{"compound": "C", "space_group": "Fd-3m, #227", "system": "v_{C}-v_{C} complex, charge 0, spin 1, about C2 symmetry, nucleus: C with 4 C at 1.54 to 1.57 Å, 3.86 Å from the atom with the most spin, mean of 2 alike", "method": "r²SCAN on HSE06 geometries", "remark": "the ground state is unsure; may be spin-contaminated; in a test radical the isotropic part was over 25% off the all-electron value", "A_iso(¹³C) [MHz]": 13.4, "dipolar ¹³C hyperfine coupling constant T (A∥ = a_iso + 2T) [MHz]": 1.93}
{"compound": "4H-SiC", "space_group": "P63mc", "system": "Cr on Si's site, 4H polytype, charge +1, spin 1/2, on the hexagonal site of Si, about C1 symmetry, nucleus: C with 1 Cr at 1.89 Å and 3 Si at 1.91 Å, 1.89 Å from the atom with the most spin", "method": "PBEsol on HSE06 geometries", "A_iso(¹³C) [MHz]": -17.7, "dipolar ¹³C hyperfine coupling constant T (A∥ = a_iso + 2T) [MHz]": 2.65, "Voronoi atomic spin population ρ [electrons]": -0.017}
{"compound": "monoclinic ZrO2", "system": "C_{O} defect, charge -1, spin 1/2, on the O site with 4 Zr at a mean 2.21 Å, about C1 symmetry, nucleus: C with 4 Zr at 2.17 to 2.28 Å, part of the defect and with the most spin", "method": "HSE06", "remark": "this charge is never the stable one", "A_iso(¹³C) [MHz]": 22.3, "dipolar ¹³C hyperfine coupling constant T (A∥ = a_iso + 2T) [MHz]": 58.2, "Voronoi atomic spin population ρ [electrons]": 0.696, "s-projected spin magnetization within the atom's PAW sphere [electrons]": 0.015, "p-projected spin magnetization within the atom's PAW sphere [electrons]": 0.339}